Hf0.5Zr0.5O2:(Ca,W) in the polar Pca2₁ phase, on 6.25% and 6.25% of cation sites respectively, fully relaxed at zero stress, one Hf14Zr14Ca2W2O64 special quasirandom structure, uniform switching path that exchanges the polar and spacer layers by GGA-PBEsol (remark: not checked against measurements) → energy barrier to polarisation reversal, ΔEb 38.5 meV per formula unit, reaction energy of polarization switching, E_final − E_initial, without dopant rearrangement -4.2 meV per formula unit, ferroelectric polarization Ps along c, half of the total reversal 2P_s 53.8 μC cm⁻²
gaseous Ta(SH), name: (sulfanyl)tantalum by binary-encounter-Bethe (BEB) theory on Hartree-Fock orbitals with an ωB97M-V threshold (remark: not checked against measurements; Hartree-Fock's electronic state may differ from DFT's; a ground state's spin is unsure) → total electron impact ionisation cross-section at 8 eV 0.177 Å², total electron impact ionisation cross-section at 10 eV 0.918 Å², total electron impact ionisation cross-section at 12 eV 2.01 Å², total electron impact ionisation cross-section at 15 eV 3.84 Å², total electron impact ionisation cross-section at 20 eV 6.24 Å², total electron impact ionisation cross-section at 30 eV 8.71 Å²
free-standing (101) slab of polar orthorhombic (Pca21) Hf0.5Zr0.5O2 with 8 cation layers, alternating hafnium and zirconium planes, polar direction c, 1 by 2 cell of area 74 Å² in which the positive face gains 1 F⁻ and the negative face has 1 O replaced by F by r2SCAN+rVV10 (remark: not checked against measurements) → mean bond length of F bound to 1 cation (at the polarization's negative face) 1.91 Å, mean Bader charge of F bound to 1 cation (at the polarization's negative face) -0.71 e, mean cation–O bond length for 2-coordinate O on the negatively polarized surface 2.00 Å, Bader charge averaged over O atoms bound to 2 cations on the face with negative polarization charge -1.25 e, mean cation–O bond length for 3-coordinate O on the negatively polarized surface 2.12 Å, Bader charge averaged over O atoms bound to 3 cations on the face with negative polarization charge -1.31 e
reaction CH2N* → CH2* + N* on Si-terminated ZrSi2(021) (axes c < a < b) by harmonic transition-state theory on r2SCAN+rVV10//rev-vdW-DF2 (remark: the same calculation in rev-vdW-DF2 missed its lab check on barriers) → log₁₀ of the forward rate constant kf (s⁻¹) at 200 °C 4.8, log₁₀ of the forward rate constant kf (s⁻¹) at 300 °C 6.2, log₁₀ of the forward rate constant kf (s⁻¹) at 400 °C 7.3, log10 kb (s⁻¹ per site, unit coverages) at 300 °C -0.5
elementary step Ta(CH3)2(NH3)Cl2* → Ta(CH3)2(NH2)Cl2* + H* on the N-terminated (10-11) surface of ε-phase TaN by optB88-vdW//rev-vdW-DF2 (remark: the same calculation in rev-vdW-DF2 missed its lab check; further bonds break past the saddle) → transition-state energy relative to the adsorbed reactant 1.00 eV
reaction CH3NC* + O* → CH2NC* + OH* on the Ru(0001) surface by harmonic transition-state theory on optB88-vdW//rev-vdW-DF2 (remark: the same calculation in rev-vdW-DF2 missed its lab check on barriers) → log10 of the forward rate constant in site⁻¹ s⁻¹ at 200 °C and unit coverages -1.2, log10 of the forward rate constant in site⁻¹ s⁻¹ at 300 °C and unit coverages 1.1, log10 of the forward rate constant in site⁻¹ s⁻¹ at 400 °C and unit coverages 2.8, log10 kb (s⁻¹ per site, unit coverages) at 300 °C 7.6
bare amorphous InGaZnO4, surface O atom (bonded to Ga and In, and to Si of the adsorbate; 0.1 Å below the adsorbate-free surface's top heavy atom) beside intact adsorbed trisilylamine, coverage 0.86 per nm² by PBEsol ΔSCF on r2SCAN+rVV10 geometries (remark: its lab check passed, but had no case like this; one small patch, and a learned potential made the glass; at best metastable, as a reacted form is lower) → BE(O 1s) relative to E_vac of the surface prior to adsorption (single-line experimental calibration) 536.94 eV, O 1s BE shift from the substrate signal 0.85 eV
cubic Ta (Im-3m), Si_Ta at the unstable stacking fault along the 1/2[1-11] slip path on (110) by RPBE on r2SCAN geometries (remark: not checked against measurements) → segregation energy at the site closest to the fault plane (negative = bound) -0.361 eV
isolated neutral Mo–In atom pair, ΔE = E_pair − ΣE_atom, lowest electronic state identified by scalar-relativistic PBE0 (remark: not checked against measurements) → potential energy of interaction with the atoms 0.8 Å apart 585.2 eV, potential energy of interaction with the atoms 0.9 Å apart 357.2 eV, potential energy of interaction with the atoms 1 Å apart 227.5 eV, potential energy of interaction with the atoms 1.1 Å apart 149.8 eV, potential energy of interaction with the atoms 1.2 Å apart 100.5 eV, potential energy of interaction with the atoms 1.3 Å apart 68.08 eV
isolated neutral K–Se atom pair, ΔE = E_pair − ΣE_atom, lowest electronic state identified by scalar-relativistic LDA (remark: not checked against measurements) → potential energy of interaction with the atoms 0.5 Å apart 1208.4 eV, potential energy of interaction with the atoms 0.6 Å apart 671.2 eV, potential energy of interaction with the atoms 0.7 Å apart 409.3 eV, potential energy of interaction with the atoms 0.8 Å apart 265.3 eV, potential energy of interaction with the atoms 0.9 Å apart 175.6 eV, potential energy of interaction with the atoms 1 Å apart 116.1 eV
a-InGaZnO (In:Ga:Zn = 5:1:3), O atom (bonded to 2 In and 2 Zn at 2.02 to 2.21 Å), undefected host, quenched structure no. 3 by LAK on r2SCAN geometries (remark: such values missed their lab check; a learned potential made the glass; the sign means little, as η is near 1) → nuclear quadrupole coupling constant C_Q of ¹⁷O -2.13 MHz
zinc-blende GaP (F-43m), interstitial Ga, charge +2, spin 1/2, about Td symmetry, nucleus: P with 5 Ga at 2.41 to 2.46 Å, 2.41 Å from the atom with the most spin, mean of 4 alike by r2SCAN on HSE06 geometries (remark: the isotropic part lacks core polarization) → isotropic hfcc a(³¹P) 76.7 MHz, dipolar ³¹P hyperfine coupling T (A∥ = A_iso + 2T) 5.70 MHz
MFM capacitor at V = 0 (film: Pca21 Hf0.5Zr0.5O2 (001), both electrodes: Rh (110)), 8 cation planes thick, ordered alloy, fcc Rh strained to fit the film, abrupt single-domain model, polarization counted from cubic fluorite, polarized from bottom to top, with one O vacancy in the outermost layer at the top interface, one per 79 Å², neutral cell, planes counted from the interface that the polarization points away from by r2SCAN+rVV10 (remark: not checked against measurements) → LDOS at EF (cation plane 7) 0.0059 per eV per cation, LDOS at EF (cation plane 8) 0.11 per eV per cation
the gas-phase dissociative electron attachment e⁻ + MeC≡CMe → CH3CC⁻ + CH3, parent molecule: 2-butyne by PBE0-D3(BJ)//ωB97X-D3(BJ) (remark: not checked against measurements) → 0 K thermochemical threshold energy 2.76 eV
scission of the Si-N bond of Si(NH2)3-NH2 (a Si3N4 model cluster) by OH⁻ in aqueous solution, with 3 extra explicit water molecules and 1 M etchant, via an associative route by LC-ωPBE-D3(BJ)/SMD//B3LYP-D4 (remark: this method missed its lab check; ωB97M-V's Si-N barriers are far below those from measured etch rates) → Gibbs free energy barrier at 25 °C (largest rise from the reactants or any preceding minimum) 77.3 kJ mol⁻¹, log10(k_Eyring/s⁻¹) per bond at 25 °C with 1 mol/L etchant -0.8
P63mc 4H-SiC with 2.08% P occupancy of the Si sublattice (1.0×10²¹ cm⁻³), ordered array of neutral impurities on quasi-cubic (k) sites, 4 nearest-neighbor C, pure host's r2SCAN lattice, local symmetry 3m, spin-orbit coupling neglected by r2SCAN meta-GGA (remark: the same calculation in HSE06 missed its lab check; another form is close in energy, and other methods may prefer it) → c-axis optical effective mass of the undoped host at the same electron density in the rigid-band approximation 0.613 m_e, optical effective mass perpendicular to the c axis (undoped host, rigid bands, same electron concentration) 0.374 m_e
β-Si3N4(0001) with surface densities of 6.0 nm⁻² for NH2 and 6.0 nm⁻² for NH, band of the C-H stretch of CH3 bonded to N (mixed with the symmetric C-H stretch of CH3 bonded to N; the 3rd highest in wavenumber of 3 such; 2 modes per cell) at the reacting site after the step N-H* + HfCp(NMe2)3 → N-Hf(C5H5)(NMe2)2* + HNMe2, cell area 1.5 nm² by rev-vdW-DF2 (remark: not checked against measurements; the product may have lower forms) → IR band intensity per simulation cell (electric field along the surface normal) 31 km/mol
AsF + Br channel of gas-phase AsFBr dissociation by PBE0-D3(BJ)//ωB97X-D3(BJ) (remark: not checked against measurements) → BDE(0 K) 2.81 eV
bare α-Al2O3 (0001) substrate, surface O atom (bonded to H and 3 Al; 0.1 Å below the adsorbate-free surface's top heavy atom) beside reacted H2Se (split into HSe (on Al) and H (on O)), adsorbed at an areal density of 0.73/nm² by PBEsol ΔSCF on r2SCAN+rVV10 geometries (remark: its lab check passed, but had no case like this; other products may be lower) → BE(O 1s) relative to E_vac of the surface prior to adsorption (single-line experimental calibration) 537.77 eV, O 1s BE shift from the substrate signal 2.31 eV
diamond cubic Si (Fd-3m), Cu at an interstitial site paired with a substitutional Zn impurity, charge 0, spin 1/2, about Cs symmetry, nucleus: Zn with 4 Si at 2.27 to 2.55 Å and 1 Cu at 2.32 Å, part of the defect, 2.55 Å from the atom with the most spin by PBEsol on HSE06 geometries (remark: the isotropic part lacks core polarization) → isotropic hyperfine coupling constant of ⁶⁷Zn -0.45 MHz, axial hyperfine parameter b(⁶⁷Zn) (where A∥ = a + 2b) 5.03 MHz
COOH* → COH* + O* on Mo(321) by optB88-vdW//rev-vdW-DF2 (remark: not checked against measurements) → ΔEr (each adsorbed species calculated separately) -1.22 eV
orthorhombic HfSi (Pnma), (111)-oriented surface, outer planes as cut: Hf/Si/Hf/Si at depths of 0.0/0.3/0.4/1.1 Å, axes: 6.9 × 3.8 × 5.2 Å by optB88-vdW//rev-vdW-DF2 (remark: not checked against measurements) → work function Φ 3.84 eV
a-InGaZnO (In:Ga:Zn = 1:3:6), Zn atom (bonded to 5 O; to 6 O without the defect; 3.47 Å from the defect) at an O vacancy holding one H (charge +1; as H on metal; the missing O was bonded to 2 In, 1 Ga and 1 Zn; nearest metals In at 1.8 Å, Zn at 2.2 Å, Ga at 2.2 Å, In at 2.5 Å and Zn at 3.4 Å) by LAK on r2SCAN geometries (remark: such values missed their lab check; a learned potential made the glass; includes a lasting rearrangement of the glass) → ⁶⁷Zn C_Q -22.3 MHz
SiH2(NEt2)2 adsorbed on amorphous SiO2 with 4.1 OH per nm², molecular adsorption, coverage 0.69 nm⁻² by r2SCAN+rVV10 (remark: this method missed its lab check; one small patch, and a learned potential made the glass; the surface is metastable, as it has a lower form) → Ead (negative values indicate attraction to the surface) -1.17 eV